DFT results

Q: What does r2SCAN+rVV10 give for AgAlSe2(101) covered by BaF2(110), coincidence cell 2?
A: The work of separation is 0.627 J/m^2, the shortest distance across the interface is 1.73 angstrom and the interface dipole potential is -1.84 eV.

Q: What does r2SCAN+rVV10 give for SrGeTeO6(11-22) covered by hexagonal Si3N4(10-10)?
A: The work of separation is 2.53 J/m^2, the shortest distance across the interface is 1.65 angstrom and the interface dipole potential is 2.27 eV.

Task: estimate the r2SCAN+rVV10 result for Fm-3m Au(111) on Fm-3m Li2Te(111) (remark: this method failed a lab check: work of separation).
Answer: work of separation 0.798 J/m^2

Q: What does r2SCAN+rVV10 give for CaPtF6(12-32) covered by IrO2(100) (remark: this method failed a lab check: work of separation)?
A: The work of separation is 0.700 J/m^2.

Q: What does r2SCAN+rVV10 give for the Zr2SiAsTe2 homobilayer (remark: this method failed a lab check: work of separation)?
A: The work of separation is 0.409 J/m^2.

Task: estimate the r2SCAN+rVV10 result for AgGaS2(101) covered by ZnTe(110).
Answer: work of separation 0.595 J/m^2, shortest distance across the interface 2.32 angstrom and interface dipole potential -0.218 eV

Task: estimate the r2SCAN+rVV10 result for Re(0001) on ZnWO4(010) (wolframite structure) (remark: this method failed a lab check: a work of adhesion's change between two substrates).
Answer: work of separation 1.37 J/m^2, adhesion work (no more than twice the surface energy of the metal) 1.37 J/m^2 and contact angle (CA) 125 degrees

Task: estimate the r2SCAN+rVV10 result for SrHCl(001) covered by LiCl(100).
Answer: work of separation 0.179 J/m^2, shortest distance across the interface 3.09 angstrom and interface dipole potential -0.0675 eV

Q: What does r2SCAN+rVV10 give for SrO(100) covered by Pt(100) (remark: this method failed a lab check: work of separation)?
A: The work of separation is 1.29 J/m^2.

Task: estimate the r2SCAN+rVV10 result for I-42m Zr3GeO8(001) on P43212 ZnP2(001).
Answer: work of separation 0.847 J/m^2, shortest distance across the interface 2.09 angstrom and interface dipole potential -0.0320 eV

Task: estimate the r2SCAN+rVV10 result for hexagonal GaN(11-20) covered by rhombohedral Ga2O3(01-12).
Answer: work of separation 3.06 J/m^2, shortest distance across the interface 1.90 angstrom and interface dipole potential -0.145 eV

Q: What does r2SCAN+rVV10 give for Imm2 Cu2GeTe3(010) on Fm-3m BaTe(100) (remark: this method failed a lab check: work of separation)?
A: The work of separation is 0.376 J/m^2.

Q: What does r2SCAN+rVV10 give for MoO3(100) covered by NiTe2(0001) (remark: this method failed a lab check: work of separation)?
A: The work of separation is 0.318 J/m^2.

Task: estimate the r2SCAN+rVV10 result for hexagonal GaN(10-10) covered by cubic TaN(100) (remark: this method failed a lab check: work of separation).
Answer: work of separation 2.36 J/m^2

Task: estimate the r2SCAN+rVV10 result for NaBr(100) covered by Ni(111) (remark: this method failed a lab check: work of separation).
Answer: work of separation 0.521 J/m^2

Q: What does r2SCAN+rVV10 give for AlN(10-10) covered by Ti3InN(111) (remark: this method failed a lab check: work of separation)?
A: The work of separation is 3.27 J/m^2.

Q: What does r2SCAN+rVV10 give for I4/mmm La2BiO2(101) on F-43m CdS(111)A, fit 2 (remark: this method failed a lab check: work of separation)?
A: The work of separation is 1.28 J/m^2.

Q: What does r2SCAN+rVV10 give for ZrC(100) covered by LaS(100)?
A: The work of separation is 1.33 J/m^2, the shortest distance across the interface is 2.66 angstrom and the ΔΦ (film relative to the substrate) is -2.14 eV.

Q: What does r2SCAN+rVV10 give for LuNiSb(110) covered by ZnTe(110)?
A: The work of separation is 1.67 J/m^2, the shortest distance across the interface is 2.63 angstrom and the interface dipole potential is 0.125 eV.

Q: What does r2SCAN+rVV10 give for Fe2O3(0001) covered by AlPO4(0001)?
A: The work of separation is 2.50 J/m^2, the shortest distance across the interface is 1.73 angstrom and the interface dipole potential is 3.36 eV.

Q: What does r2SCAN+rVV10 give for P-3m1 HfTe2(0001) on Fm-3m Li2Te(111) (remark: this method failed a lab check: work of separation)?
A: The work of separation is 0.264 J/m^2.

Task: estimate the r2SCAN+rVV10 result for Na3P(10-10) covered by K2Te(111).
Answer: work of separation 0.285 J/m^2, shortest distance across the interface 3.05 angstrom and interface dipole potential -0.362 eV

Q: What does r2SCAN+rVV10 give for monoclinic MoO2(010) covered by Re(0001)?
A: The work of separation is 3.17 J/m^2, the shortest distance across the interface is 2.08 angstrom and the ΔΦ (film relative to the substrate) is -1.13 eV.

Q: What does r2SCAN+rVV10 give for Sc2C(01-11) covered by TaB(010)?
A: The work of separation is 4.93 J/m^2, the shortest distance across the interface is 2.09 angstrom and the ΔΦ (film relative to the substrate) is 1.16 eV.